| Formula | Space group | System | Theory | Remark | Result |
|---|---|---|---|---|---|
| Ir12 Mo1 Ta11 | Cm, monoclinic | - | r2SCAN+SOC | - | near-Fermi-level density of states (DOS, window half-width ≈ 0.4 eV) 0.717 states/eV per atom |
| Mo3 S7 Te1 Zr1 | P3m1, trigonal | - | r2SCAN+rVV10 | - | near-Fermi-level density of states (DOS, window half-width ≈ 0.4 eV) 0.170 states/eV per atom |
| Ca1 Ni1 Sb2 | P4/nmm, tetragonal | neutral Sb vacancy defect (4-fold site), 32-atom supercell | HSE06 hybrid DFT | - | near-Fermi-level density of states (DOS, window half-width ≈ 0.4 eV) 0.391 states/eV per atom |
| Hf1 N2 Sn2 Zr3 | P3m1, trigonal | Zr-site Ti (site 1 of 3), 1 of 12 replaced | optB88-vdW | doubtful | near-Fermi-level density of states (DOS, window half-width ≈ 0.4 eV) 0.503 states/eV per atom |
| B3 Fe7 | P6₃mc, hexagonal | B-site S, 1 of 12 replaced | DFT (PBEsol) | - | near-Fermi-level density of states (DOS, window half-width ≈ 0.4 eV) 0.854 states/eV per atom; spin polarization P close to the Fermi level -14.99 %; M_tot per cell 48.27 μB; largest on-site spin moment 1.963 μB |
| Ca1 Gd1 Mg6 | P-6m2, hexagonal | - | HSE06 hybrid DFT | - | near-Fermi-level density of states (DOS, window half-width ≈ 0.4 eV) 0.525 states/eV per atom; spin polarization P close to the Fermi level -0.80 %; largest on-site spin moment 7.456 μB |
| Mg2 Pd1 Y1 | Cmcm, orthorhombic | Pd-site Pt, 1 of 6 replaced | HSE06 hybrid DFT | - | near-Fermi-level density of states (DOS, window half-width ≈ 0.4 eV) 0.459 states/eV per atom |
| Ca3 In4 Mg7 | P-1, triclinic | - | optPBE-vdW | - | near-Fermi-level density of states (DOS, window half-width ≈ 0.4 eV) 0.486 states/eV per atom |
| NaSiGe5 | Cmc21 | - | r2SCAN meta-GGA | - | near-Fermi-level density of states (DOS, window half-width ≈ 0.4 eV) 0.249 states/eV per atom; highest Gamma-point phonon wavenumber of the calculated cell 367.8 1/cm |
| CaPbCu2As2F2 | Imma | - | r2SCAN meta-GGA | - | near-Fermi-level density of states (DOS, window half-width ≈ 0.4 eV) 0.371 states/eV per atom; mixing enthalpy with respect to P4/nmm CaCuAsF and P4/nmm PbCuAsF -0.925 meV/atom |
| S7 Se1 Ta1 W3 | Pm, monoclinic | S-site P (site 5 of 7), 1 of 28 replaced | r2SCAN+D3(BJ) | - | near-Fermi-level density of states (DOS, window half-width ≈ 0.4 eV) 0.243 states/eV per atom |
| Fe2 O9 Sr3 Ti1 | P-3m1, trigonal | Fe-site Ru, 1 of 6 replaced | DFT (PBEsol) | - | near-Fermi-level density of states (DOS, window half-width ≈ 0.4 eV) 0.301 states/eV per atom; spin polarization P close to the Fermi level -4.61 %; M_tot per cell 18.37 μB; largest on-site spin moment 2.833 μB |
| Pd1 Pt1 Zr6 | Pm-3, cubic | neutral Zr antisite on the Pd site, 32-atom supercell | DFT (PBEsol) | - | near-Fermi-level density of states (DOS, window half-width ≈ 0.4 eV) 1.156 states/eV per atom |
| Pd7 Sb2 Sn1 | I4/mmm, tetragonal | neutral native Pd interstitial, 30-atom supercell | DFT (PBEsol) | - | near-Fermi-level density of states (DOS, window half-width ≈ 0.4 eV) 0.361 states/eV per atom |
| Au | - | substitutional Si, 1 of 27 replaced | r2SCAN+SOC | - | near-Fermi-level density of states (DOS, window half-width ≈ 0.4 eV) 0.317 states/eV per atom |
| ordered In₀.₆₂₅Ga₀.₃₇₅Te | I4/mmm, tetragonal | - | r2SCAN+SOC | - | near-Fermi-level density of states (DOS, window half-width ≈ 0.4 eV) 0.392 states/eV per atom |
| Nb1 Ti1 Zn2 | P4/mmm, tetragonal | neutral Ti vacancy defect, 32-atom supercell | HSE06 hybrid DFT | - | near-Fermi-level density of states (DOS, window half-width ≈ 0.4 eV) 0.536 states/eV per atom |
| MoCr2 | Fd-3m | Co substituting for Cr, 1 in 16 | r2SCAN-L | - | near-Fermi-level density of states (DOS, window half-width ≈ 0.4 eV) 1.337 states/eV per atom |
| As1 Cu1 Ga1 Pd4 | P4/mmm, tetragonal | - | r2SCAN meta-GGA | - | near-Fermi-level density of states (DOS, window half-width ≈ 0.4 eV) 0.404 states/eV per atom |
| As4 Pa3 | I-43d, cubic | - | r2SCAN+D3(BJ) | - | near-Fermi-level density of states (DOS, window half-width ≈ 0.4 eV) 1.613 states/eV per atom |
| Ge1 Pd1 Pt2 | Fmmm, orthorhombic | neutral Pd vacancy defect, 32-atom supercell | HSE06 hybrid DFT | - | near-Fermi-level density of states (DOS, window half-width ≈ 0.4 eV) 0.252 states/eV per atom |
| Cu1 Mg1 Y1 | P-62m, hexagonal | - | DFT (PBEsol) | - | near-Fermi-level density of states (DOS, window half-width ≈ 0.4 eV) 0.847 states/eV per atom |
| Al1 Co3 Si5 | P-1, triclinic | neutral Al antisite on the Si site (site 2 of 3), 36-atom supercell | HSE06 hybrid DFT | - | near-Fermi-level density of states (DOS, window half-width ≈ 0.4 eV) 0.341 states/eV per atom |
| Ga3 Ge2 Ir1 Sc1 Y2 | Amm2, orthorhombic | - | r2SCAN+SOC | - | near-Fermi-level density of states (DOS, window half-width ≈ 0.4 eV) 0.285 states/eV per atom |
| Co1 Ir2 Mo1 | Cmcm, orthorhombic | neutral Co vacancy defect, 32-atom supercell | BEEF-vdW | - | near-Fermi-level density of states (DOS, window half-width ≈ 0.4 eV) 0.847 states/eV per atom |
| Co1 Cu1 Ir1 Si1 | F-43m, cubic | - | rMS-RPBEl | - | near-Fermi-level density of states (DOS, window half-width ≈ 0.4 eV) 0.549 states/eV per atom |
| NdRu4Sb12 | Im-3 | - | rev-vdW-DF2+U+SOC | - | near-Fermi-level density of states (DOS, window half-width ≈ 0.4 eV) 0.482 states/eV per atom; largest on-site spin moment 2.894 μB; maximum on-site orbital magnetic moment (absolute value) 1.561 μB |
| Cu1 Mg1 Si1 | P31m, trigonal | - | r2SCAN meta-GGA | - | near-Fermi-level density of states (DOS, window half-width ≈ 0.4 eV) 0.372 states/eV per atom |
| ScZr2Al | P4/mmm | Mn substituting for Zr, 1 in 16 | r2SCAN meta-GGA | - | near-Fermi-level density of states (DOS, window half-width ≈ 0.4 eV) 0.886 states/eV per atom; spin polarization P close to the Fermi level 1.27 %; largest on-site spin moment 3.826 μB |
| HfZr2NbN4 | P4/mmm | - | TM | - | near-Fermi-level density of states (DOS, window half-width ≈ 0.4 eV) 0.333 states/eV per atom |
| S3 Se1 Sn1 V1 | Ima2, orthorhombic | - | DFT-LDA | - | near-Fermi-level density of states (DOS, window half-width ≈ 0.4 eV) 0.581 states/eV per atom; spin polarization P close to the Fermi level 36.81 %; largest on-site spin moment 0.780 μB |
| Hf2 S10 Ti1 V2 | P-3m1, trigonal | vanadium-site Fe, 1 of 6 replaced | r2SCAN+rVV10 | doubtful: the cells may differ in a second way, such as a distortion that only some of them made, so their differences needn't come from the stated change | near-Fermi-level density of states (DOS, window half-width ≈ 0.4 eV) 0.342 states/eV per atom; spin polarization P close to the Fermi level 53.09 % |